Q: What does rev-vdW-DF2 give for an ordered monolayer of the thiol C12H10S (R-SH → RS* + ½ H2, R = biphenyl-4-yl) on bare Co(0001) surface (coverage 3.17 molecules nm⁻², 1 per surface cell) (remark: not checked against measurements)?
A: The energy change per molecule on reaction of the gas with the uncoated surface (negative if energy is released) is -2.43 eV, the area-normalized reaction energy with respect to the uncoated substrate and the vapor (negative values favorable) is -7.7 eV/nm² and the WF of the uncoated surface is 5.23 eV.

Task: estimate the optB88-vdW//rev-vdW-DF2 result for the elementary reaction Al(CH<sub>3</sub>)<sub>2</sub>ClI(ads) + ZrI<sub>3</sub>(ads) → Zr(CH<sub>3</sub>)I<sub>3</sub>(ads) + Al(CH<sub>3</sub>)ClI(ads) on the Al-terminated (110) surface of ZrAl<sub>3</sub> (D0_23) (remark: this method puts whole depositions too far uphill).
Answer: ΔE<sub>r</sub> (each adsorbed species calculated separately) -0.60 eV